Calculations on tetragonal strontium carbide (-1.2% biaxial strain parallel to (110)) with r2SCAN meta-GGA yield a calculated band gap of 1.95 eV.